First-principles data

YSc4O [Cmcm] by BEEF-vdW => D(E) averaged from about 0.4 eV below to about 0.4 eV above E_F 1.167 states/eV per atom
InGa2Sb3 [Cc], Ti substituting for Ga (site 1 of 2), 1 in 12 by r2SCAN => total magnetization of the cell 1 μ_B, highest spin magnetic moment among all atomic sites 0.942 μ_B
SrPbZn₂O₂S₂ [P3m1, trigonal] by TASK (remark: doubtful) => hole effective mass (harmonic mean over directions) 1.617 mₑ
SrCa4Mg, (110) film, about 8 Å thick (on the ordered crystal's own axes), with Cd for the outermost Ca by HSE06 => theoretical energy gap 0.00 eV
Sn₂AsTe [R3̄m, rhombohedral], substitutional selenium on the tellurium site, substituted fraction x = 1/7 by r2SCAN => substitution energy -0.22 eV
CuIn₆Sb₂(101̄0) surface [P6̄2m, hexagonal], 20.4-Å-thick slab by LDA => vacuum work function 4.22 eV
LiBaP [P6₃/mmc, hexagonal] by HSE06 => E_form -1.05 eV per atom
CaMg₅La₄(110) surface [P4/mmm, tetragonal], 11.1-Å-thick slab by r2SCAN => vacuum work function 3.06 eV
TaReSi [P31m], neutral Re-on-Si antisite (6-fold site), 27-atom cell by r2SCAN => D(E) averaged from about 0.4 eV below to about 0.4 eV above E_F 0.513 states/eV per atom
ScU₃Co₆Ge₂ [P3m1, trigonal] by PBEsol => magnetic moment 0.11 Bohr magnetons per atom
Mg₃SiS [Imma, orthorhombic] by M06-SX => theoretical energy gap 0.25 eV
alpha-TeO2 [P41212], Ta substituting for Te, 1 in 8 by r2SCAN (remark: doubtful: a missing or small moment may come from starting with too little spin, or none) => theoretical maximum gap around the Fermi energy 2.359 eV, theoretical energy gap between occupied and unoccupied states 0.000 eV; vs measured: undoped TeO2 (α, P41212): optical gap = 3.75 eV
YScPt₄Al₂ [P6̄m2, hexagonal], substitutional tin on the aluminum site, substituted fraction x = 1/8 by AM05 => D(E) averaged from about 0.4 eV below to about 0.4 eV above E_F 0.500 states/eV per atom
Ca2Pd2Bi, (100) film, about 8 Å thick (on the ordered crystal's own axes), with Mg for the outermost Ca by r2SCAN (remark: doubtful) => D(E) averaged from about 0.2 eV below to about 0.2 eV above E_F 0.327 states/eV per atom
SrZn₂As₂, thin film exposing the (100) face, ≈8-Å-thick layer with the outermost As substituted by Bi, indices in the ordered crystal's lattice basis by PBEsol => D(E) averaged from about 0.2 eV below to about 0.2 eV above E_F 0.422 states/eV per atom
Ca₂RhPt₃Si₄ [C222, orthorhombic], substitutional germanium on the silicon site (site 3 of 3), substituted fraction x = 1/12 by PBEsol => D(E) averaged from about 0.4 eV below to about 0.4 eV above E_F 0.385 states/eV per atom
SrAu2Cu [R-3m], Ag substituting for Cu, 1 in 8 by PBEsol => substitution energy 0.01 eV
ordered Sn₀.₄Ge₀.₂Si₀.₄ [P1, triclinic], neutral germanium-site vacancy (next to 1 Si and 3 Sn), supercell size: 30 atoms, reference: pure elements by r2SCAN (remark: doubtful) => energy of formation 2.30 eV
MgCd₂S₃ [Cmc2₁, orthorhombic] by r2SCAN+D3(BJ) => E_form -1.14 eV per atom
ZnV₂O₄ [P3m1, trigonal], neutral interstitial oxygen, supercell size: 42 atoms, reference: pure elements by WC (remark: doubtful: it includes the strain energy of another functional's geometry) => energy of formation -0.86 eV
MnAl₂(010) surface [Fddd, orthorhombic], 3.9-Å-thick slab by PBEsol => D(E) averaged from about 0.2 eV below to about 0.2 eV above E_F 0.979 states/eV per atom, degree of spin polarisation around E_F -51.26 %, highest spin magnetic moment among all atomic sites 2.589 μ_B
Sc3Si5 [P-62m] by HSE06 (remark: doubtful: it includes the strain energy of another functional's geometry) => E_form -0.64 eV per atom; vs measured: Sc3Si5 (AlB2 type, P6/mmm): formation enthalpy = -569 kJ/mol (298 K)
Zn₂GaNO₂(100) surface [Cmc2₁, orthorhombic], 9.6-Å-thick slab by PBEsol => theoretical energy gap 1.47 eV
MgRuO₄(001) surface [P2₁/c, monoclinic], 5.0-Å-thick slab by SevenNet-l3i5 (machine-learned potential) => surface formation energy 0.72 J/m2
Y2RhSn [P21/m], (010) surface, 5.8 Å film by r2SCAN => vacuum work function 3.32 eV
In4GaNAs4 [I-4], neutral In vacancy, 30-atom cell, from the pure elements by r2SCAN+SOC (remark: doubtful: it includes the strain energy of another functional's geometry) => energy of formation 4.24 eV
Si₃Ge₂Sn [Pmm2, orthorhombic], neutral tin-on-germanium antisite (next to 4 Si), calculated in a cell of 24 atoms by r2SCAN => mean outward relaxation of the nearest neighbours around the defect 0.126 Å, maximum host-atom displacement Δr_max 0.138 Å
Ag₂TcI₆ [R3̄, rhombohedral], neutral lithium interstitial, calculated in a cell of 36 atoms by r2SCAN+SOC => D(E) averaged from about 0.4 eV below to about 0.4 eV above E_F 0.764 states/eV per atom
CdSnP₂ chalcopyrite, substitutional mercury on the cadmium site, substituted fraction x = 1/8 by PBEsol => substitution energy 0.41 eV
Ga₂Sn₂Bi [P4/mbm, tetragonal] by r2SCAN => D(E) averaged from about 0.2 eV below to about 0.2 eV above E_F 0.463 states/eV per atom
Fe₁₁Si₅ [Pm3̄m, cubic], substitutional antimony on the silicon site (site 2 of 3), substituted fraction x = 1/10 by LDA (remark: doubtful: the average over energy may be far from the value at the Fermi level itself, and can even change the other way) => degree of spin polarisation around E_F 17.30 %
AlPSiS, neutral silicon-on-aluminum antisite in a sheet, calculated in a cell of 48 atoms by WC (remark: doubtful) => vacuum work function 4.15 eV